Calculated properties

Compound, Space group, System, Theory, Remark, Result
non-crystalline In–Ga–Zn oxide with [In]:[Ga]:[Zn] = 3:2:1, -, "O atom (bonded to 3 In and 1 Ga; 2.84 Å from the defect) at interstitial H (charge -1; as a hydroxyl; nearest metals Ga at 2.4 Å, In at 2.5 Å, In at 2.8 Å, In at 3.0 Å and In at 3.6 Å)", LAK on r2SCAN geometries, "such values missed their lab check; a learned potential made the glass; it may ionize in a larger cell; metals trap two of the electrons, and in HSE06 such forms are almost never as stable as charge +1; the sign means little, as η is near 1", NQCC C_Q for ¹⁷O -1.96 MHz
amorphous In-Ga mixed oxide with a molar In-to-Ga ratio of 1:1, -, "Ga atom (bonded to 5 O; 3.69 Å from the defect) at an O vacancy holding one H (charge +1; as H on metal; the missing O was bonded to 3 Ga; nearest metals Ga at 1.7 Å, Ga at 2.0 Å, Ga at 2.3 Å, Ga at 3.3 Å and In at 3.5 Å)", r²SCAN, such values missed their lab check; a learned potential made the glass, ⁷¹Ga C_Q -24.4 MHz; ηQ 0.87
added Nb atom in a-Si3N4, -, "charge +3, Fermi level at mid-gap, mean over cells' lowest sites", HSE06 on r2SCAN geometries, not checked against measurements; a learned potential made the glass; the guest binds to a flaw of the glass in some cells, solution energy relative to an isolated Nb atom -3.68 eV
gas-phase ion-pair formation e⁻ + La(iPrCp) → La⁺ + iPrCp⁻ + e⁻, -, -, CCSD(T)//ωB97X-D3(BJ), not checked against measurements; a ground state's spin is unsure; an atom's spin-orbit lowering may be too small, thermochemical threshold at 0 K 7.97 eV
cubic C (carbon), Fd-3m, "cobalt substitutional (Co_C), net spin 0 μB at charge +1 and 1 μB at charge 0", r²SCAN, such values missed their lab check, "emission bandwidth at 0 K for electron capture by a center of charge +1 0.23 eV; spectral width of the emission at T = 0 K (h⁺ capture, initial q = 0) 0.26 eV"
the first transition state in the aqueous cleavage of the Sn-O bond of Sn(CH3)(OH)2-OSn(OH)2CH3 (a cluster model of a tin-oxo resist) by HF with H3O⁺, -, "3 further explicit waters, etchant at 1 mol/L, its parts already together, a path on which the metal first binds the new group; at this point: Sn-F forms and H transfer", B3LYP-D4/C-PCM, the vibrations don't confirm a saddle, Sn(central)–O(leaving) bond length 2.056 Å; imaginary frequency (absolute value) 21 cm-1; Sn···F distance for the bond being formed 2.969 Å; bond angle between the attacking and departing groups 72 deg
amorphous InGaZnO4, -, "O atom (neighbours Ga at 1.96 Å (which has 3 O), Ga at 2.04 Å (5 O), In at 2.16 Å (5 O), Zn at 2.32 Å (5 O), Zn at 2.47 Å (4 O); 2.73 Å from the defect) at an O vacancy holding one H (charge 0; as H on metal; the missing O was bonded to 3 In and 1 Zn; nearest metals Zn at 1.8 Å, In at 2.2 Å, In at 2.4 Å, In at 2.6 Å and Zn at 3.0 Å)", HSE06 on r2SCAN geometries, not checked against measurements; a learned potential made the glass; it may ionize in a larger cell; this form is never the stable one in HSE06, oxygen-17 isotropic hyperfine coupling (HFC) -95.0 MHz; ¹⁷O hyperfine tensor eigenvalue closest to zero -85.0 MHz; principal ¹⁷O hyperfine coupling constant of intermediate magnitude -85.0 MHz; principal value of A(¹⁷O) with the largest magnitude -115 MHz
"Zn_4 on TiN(111):O, with O in all sites of the next N layer", -, unreacted with the surface, RPBE, "the same calculation in r2SCAN+rVV10 missed its lab check; a larger cell may hold a lower, longer shape; an idealized termination", energy of the heaped or upright form relative to the flat-lying form 0.51 eV
RuAl(110) / SiO2(0001) α-quartz (O-terminated) coincidence interface containing interstitial H, -, "one solute atom per 1.26 nm², matched at 10:6 surface cells, rotated by 0°, SiO2 strained by 1.1% and -1%", RPBE, "the same calculation in r2SCAN missed its lab check; an idealized interface, with no sites tried inside the SiO2; the partner has distorted; the fracture surfaces are metastable; the host has moments that may be an artifact; the interface was relaxed in a higher electronic state; the conductor would break within itself first; the bare oxygen-rich face may have a lower form", "Rice-Wang ΔW_sep per solute, solute retained on the cleaved RuAl surface (< 0 embrittling) 0.06 eV"
"OH/H-terminated Si(100)-(2×1) (one of each per dimer, all OH on the same side of the dimer row)", -, "N atom (in C3HCoNO4; bonded to H, O and Co, and to Si of the surface) of reacted Co(CO)3(NO) (turned into C3HCoNO4 (with H from the slab, on Si)), coverage 0.85 per nm²", r2SCAN ΔSCF on r2SCAN+rVV10 geometries, "not checked against measurements; the surface is metastable, as it has a lower form; other products may be lower", initial-state contribution to the N 1s core-level shift relative to N bonded to O and Co in gaseous Co(CO)3(NO) -2.43 eV
lone Sb adatom at a square-microfaceted A step on Ni(111), -, -, transition-state theory on r2SCAN+rVV10 with RPBE's prefactor, this method missed its lab check on barriers, periphery-diffusion hopping rate per path along the foot of the step at 25 °C 1.1e+06 s⁻¹; periphery-diffusion hopping rate per path along the foot of the step at 100 °C 2.1e+07 s⁻¹; periphery-diffusion hopping rate per path along the foot of the step at 250 °C 6e+08 s⁻¹; periphery-diffusion hopping rate per path along the foot of the step at 400 °C 3.9e+09 s⁻¹
amorphous In-Zn mixed oxide with a molar In-to-Zn ratio of 5:1, -, "O atom (bonded to 3 In and 1 Zn; 2.97 Å from the defect) at an O vacancy (charge +2; the missing O was bonded to 4 In; nearest metals In at 1.8 Å, In at 2.4 Å, In at 2.9 Å, In at 3.0 Å and Zn at 3.2 Å)", HSE06 on r2SCAN geometries, such values missed their lab check; a learned potential made the glass, NQCC C_Q for ¹⁷O -2.94 MHz
hexagonal La2O3, P-3m1, "C on O's site, net spin 2 μB at charge 0 and 1 μB at charge -1", DD-r2SCAN, -, acceptor ionization energy (0/1-) 3.56 eV; (0/1-) charge transition level below the CBM 2.48 eV
splitting of surface-bound CH3CH(CH3)NC(CH3)N into surface-bound CH3C(CH3)NC(CH3)N and H on the Al/Ni-terminated (110) face of NiAl already carrying 12.8 adsorbed aluminum atoms per square nanometer, -, 0.94 nm² cell, harmonic transition-state theory on RPBE//rev-vdW-DF2, the surface itself rearranges, log10(kf/s⁻¹) at 200 °C -3.4; log10(kf/s⁻¹) at 300 °C -0.6; log10(kf/s⁻¹) at 400 °C 1.4; log10 of the backward rate constant in site⁻¹ s⁻¹ at 300 °C and unit coverages 11.3
cubic Rh (elemental rhodium), Fm-3m, "cleavage along a (111) plane doped with Sb at Rh sites, 4.0 Sb per nm² or 1 per 4 primitive cells of the plane, neutral cell, cut between atomic planes 2.19 Å apart", r2SCAN+rVV10 on r2SCAN geometries, the same calculation in r2SCAN missed its lab check, "change in relaxed cleavage energy per antimony atom (energy of segregation from the crystal to the cleaved surface, negative means embrittlement) -1.58 eV; relative change in relaxed cleavage energy compared with the pristine crystal -19.0 %"
amorphous In-Ga-Zn oxide (In:Ga:Zn = 1:1:4), -, "Zn atom (neighbours O at 1.92, 1.95, 1.99 and 2.12 Å; nearest metal Ga at 2.87 Å; 2.28 Å from the defect) at an O vacancy with one H 2.2 Å away (charge 0; as H on metal; the missing O was bonded to 4 Zn; the metals nearest to the vacant site are Zn at 1.5 Å, Zn at 2.3 Å, Zn at 2.9 Å, Zn at 3.1 Å and Zn at 3.2 Å)", r²SCAN, not checked against measurements; a learned potential made the glass; it may ionize in a larger cell; the isotropic part lacks core polarization; this form is never the stable one in HSE06, a_iso(⁶⁷Zn) 15.3 MHz; smallest-magnitude principal value of the ⁶⁷Zn hyperfine tensor 13.3 MHz; principal value of A(⁶⁷Zn) with the second-largest magnitude 13.8 MHz; ⁶⁷Zn hyperfine principal value (largest in magnitude) 18.8 MHz
lanthanum segregated at the Mo(001)∥TiN(001) coincidence interface, -, "one solute atom per 0.79 nm², matched at 8:9 surface cells, rotated by 45°, TiN strained by -0.7% and -0.7%", r²SCAN, "this method missed its lab check; an idealized interface, with no sites tried inside the TiN", "ΔW_sep per solute atom (Rice-Wang), solute on the Mo fracture surface, negative for embrittlement -2.38 eV; Δ(2γ_int), solute on the Mo fracture surface -0.48 J/m2"
the reaction CH2* → CH* + H* on Al/Cu-terminated η2-CuAl(001) (axes b < c < a), -, -, r2SCAN+rVV10//rev-vdW-DF2, not checked against measurements, reaction energy with each species adsorbed separately 0.37 eV
product complex of the gas-phase ligand exchange Nb((CH3)3CN)(N(CH3)2)3 + AlH(CH3)2 → NbH((CH3)3CN)(N(CH3)2)2 + Al(N(CH3)2)(CH3)2, -, singlet, PW6B95-D3(BJ)//ωB97X-D3(BJ), not checked against measurements, "H(298 K) − ΣH(free reactants, 298 K) -187.5 kJ mol⁻¹"
diamond-cubic Ge, Fd-3m, "Ga on Ge's site next to interstitial O, at the measured lattice, charge -1, C1 but nearly Cs symmetry, local vibrational mode: the highest of 2, an asymmetric Ge-O-Ge stretch", r²SCAN, -, fraction of the mode's kinetic energy localized on the defect's O atom 0.91; kinetic energy fraction of the mode localized on a Ge neighbor at 1.77 Å from the defect O 0.05; kinetic energy fraction of the mode localized on a Ge neighbor at 1.79 Å from the defect O 0.04; vibration angle of the defect's O atom from a ⟨111⟩ direction 1 deg
the reaction Ru(dmbd)* → Ru(CH3C(CH)C(CH2)CH3)* + H* on Ru/Si-terminated CsCl-type RuSi(110) precovered with 14.4 Si per nm², -, "0.97 nm² cell, dmbd: 2,3-dimethylbutadiene", optB88-vdW//rev-vdW-DF2, "the same calculation in rev-vdW-DF2 missed its lab check on clean surfaces' barriers; the surface itself rearranges; an adsorbed state may be short-lived; the barrier may be too high, as the path starts above the reactants' lowest state; the layer rearranges into a higher form than its reference, and a lower one may exist; the barrier may be too low, as DFT didn't follow the whole path", reverse barrier referenced to the products adsorbed separately 1.59 eV
a-Nb2O5, -, "reaction Nb-O + NH3 → Nb-NH2 + H-O of one molecule with one Nb-O bond, at one 2 Å bond picked as typical, with the attacked Nb bonded to 6 O, and the leaving O to 2 Nb at an angle of 148° to the bond", transition-state theory on r2SCAN+rVV10, not checked against measurements; a learned potential made the glass; other bonds change too; may be several orders of magnitude too high; the search is unsure in glasses with a metal; the attacked bond doesn't fully break; no tunnelling or back reaction, log10(r/s⁻¹) for the per-bond rate r at 25 °C and an equilibrium gas pressure of 1 bar -25.5
rhombohedral BaTiO3, R3m, Se on O's site, HSE, a further charge may be stable, max. stable charge state q 4 e; lowest stable defect charge state 0.00 e
Al3Ti(110) slab with one Pd atom substituted at the Ti site 4.0 Å below its Al-terminated surface, -, -, rev-vdW-DF2, -, vertical position of Pd above the clean surface's outermost atoms -3.99 Å; off-centre displacement of the palladium atom 0.04 Å; nearest-neighbor Pd–Al distance 2.67 Å; Bader effective charge of Pd -1.57 e; largest host-lattice atomic displacement u_max 0.06 Å